DFT results

Ta3SbSe10 (P4mm)
functional: DFT (PBEsol)
ρ: 4.036 g/cm^3
average nearest-neighbour interatomic distance: 2.442 Å
unit cell dimension a: 6.698 Å
cell parameter along the c axis: 13.34 Å
mean distance between the selenium site and the 2 closest atoms: 2.532 Å

BaMnO<sub>3</sub> (R3m), (0001) plane strained biaxially by +1.5%
functional: DFT (PBEsol)
remark: doubtful
hole conductivity effective mass (directional harmonic mean): 3.470 mₑ

TiTa<sub>2</sub>C<sub>2</sub>Si (P-3m1)
functional: MACE-MPA-0 (machine-learned potential)
bulk modulus B<sub>0</sub>: 185 GPa

BaCd<sub>2</sub>P<sub>2</sub> (P-3m1)
functional: PET-MAD-S 1.6 (machine-learned potential)
arithmetic mean of the Voigt and Reuss shear moduli: 31.35 GPa
VRH Young's modulus: 78.74 GPa
elastic stiffness coefficient c<sub>11</sub>: 101.6 GPa
elastic stiffness coefficient c<sub>12</sub>: 28.74 GPa
elastic stiffness coefficient c<sub>13</sub>: 31.86 GPa
elastic stiffness coefficient c<sub>33</sub>: 95.45 GPa

ordered Mo<sub>0.5</sub>W<sub>0.5</sub>S<sub>2</sub> (C2/m), (100) plane strained biaxially by +0.5%
functional: MACE-MPA-0+D3(BJ) (machine-learned potential)
average volume per atom: 18.1 A^3/atom

ZrSSe (P3m1)
functional: optB88-vdW
elastic stiffness coefficient c<sub>33</sub>: 42.45 GPa
elastic stiffness coefficient c<sub>44</sub>: 11.74 GPa

ordered Sn<sub>0.25</sub>Si<sub>0.75</sub>O<sub>2</sub> (Cmmm)
functional: DFT (PBE)
ρ: 5.027 g/cm^3
average nearest-neighbour interatomic distance: 1.821 Å
unit cell dimension a: 6.094 Å
cell length b: 6.290 Å
cell parameter along the c axis: 5.704 Å
mean distance between the tin site and the 6 closest atoms: 2.025 Å

As4S3Se3, sheet
functional: HSE06@PBE
remark: doubtful
conduction band minimum below the vacuum level: 4.50 eV

Ba<sub>3</sub>ZrTi<sub>2</sub>O<sub>9</sub> (Pmm2), 4 GPa
functional: r2SCAN meta-GGA
average volume per atom: 13.3 A^3/atom

InGa<sub>3</sub>Al<sub>2</sub>As<sub>6</sub> (P3m1), (11-20) plane strained biaxially by -0.5%
functional: DFT-LDA
calculated E<sub>gap</sub>: 0.19 eV

altaite (PbTe)
functional: GW (G0W0@PBE)
calculated smallest direct gap: 0.904 eV
measured: smallest direct gap 0.32 eV (rocksalt, 300 K)

Sc<sub>2</sub>In<sub>3</sub>AlN<sub>6</sub> (Pm), under uniaxial strain of +2% in the [100] direction, other dimensions fixed
functional: r2SCAN meta-GGA
calculated E<sub>gap</sub>: 2.05 eV

Cu<sub>6</sub>SbAsSe<sub>8</sub> (Amm2), (001) plane strained biaxially by -0.75%
functional: DFT (PBEsol)
average volume per atom: 21.5 A^3/atom

ordered K<sub>0.6</sub>Na<sub>0.4</sub>Cl (Immm), [010] axis strained uniaxially by +0.5%
functional: DFT (PBE)
strain-induced change in total energy: 0.090 meV per atom
applied uniaxial stress (σ > 0 for tension): 0.193 GPa

TiCrNi<sub>2</sub>C<sub>2</sub> (P-62m)
functional: DFT (PBE)
total magnetic moment per atom: 0.16 μ_B/atom

ZrVTa<sub>2</sub>Ti<sub>2</sub>C<sub>6</sub> (P3m1)
functional: LDA (VWN)
density of states within about 0.4 eV of the Fermi energy: 0.316 states/eV per atom